MgLa2Al (space group P4/mmm), (110) surface, 10.7 Å film by r²SCAN -> γ_surf 0.86 J m⁻²
hexagonal zirconium chromium silicide Zr2Cr3Si (space group P63/mmc), Ti_Cr center, on 1 of 18 sublattice sites by DFT-LDA (remark: doubtful: it includes the strain energy of another functional's geometry) -> substitution energy 0.33 eV
monoclinic manganese tin sulfide Mn2SnS6 (space group C2/m), two-dimensional structure, layer number N = 1 by rVV10 -> energy of cleavage 0.39 J m⁻²
orthorhombic hafnium dioxide (space group Pca21), W_Hf center, on 1 of 8 sublattice sites by TASK -> total spin moment ms of the cell 1.997 μB, highest spin moment of any atom 1.654 μB
tetragonal Ti-Au-In compound TiAuIn2 (space group P4/mmm), Pb_In center, on 1 of 16 sublattice sites by r²SCAN -> cell parameter a 4.342 Å, unit cell dimension c 4.094 Å, ⟨d⟩ from the doped site to its 12 NNs 3.054 Å, relative change in volume per atom 0.861 %
CrFe2Al (space group P4/mmm), (110) surface, 7.8 Å film by rev-vdW-DF2 (remark: doubtful: it includes the strain energy of another functional's geometry) -> γ_surf 2.69 J m⁻²
cubic potassium scandium ruthenium oxide K2ScRuO6 (space group Fm-3m) by PBEsol+DMFT -> maximum long-time d-shell magnetic moment in the paramagnetic phase 0.358 μB, instantaneous d-shell moment (maximum over sites) 1.734 μB
L12 CrPt3 (space group Pm-3m), Ru_Cr center, on 1 of 8 sublattice sites by PBEsol+DMFT -> maximum long-time d-shell magnetic moment in the paramagnetic phase 3.664 μB, instantaneous d-shell moment (maximum over sites) 3.873 μB